{"formula": "tetragonal copper selenide CuSe", "sg": "P4/nmm", "xc": "DFT (LDA)", "lowest optical phonon at the zone centre (negative if imaginary) [cm⁻¹]": 107.9}